| Formula | Symmetry | Case | Method | Formation energy with Fermi level at valence band top (charge +3) [eV] | Formation energy with Fermi level at valence band top (charge +2) [eV] | Formation energy with Fermi level at valence band top (charge +1) [eV] | Formation energy with Fermi level at valence band top (charge 0) [eV] |
|---|---|---|---|---|---|---|---|
| Bi3InMo2O12 | C2/c | Mo on In's site, in the growth that favours it most | r2SCAN with HSE06 band edges | -6.87 | -4.47 | -1.88 | 1.26 |